First-principles data

| Compound | Space group | Functional | Remark | Mixing energy relative to CuHg2GaSe4 and CuCd2GaSe4 in the I-42m structure [meV atom⁻¹] |
|---|---|---|---|---|
| Cu2Cd3HgGa2Se8 | C2 | HSE | doubtful: it includes the strain energy of another functional's geometry | -0.004 |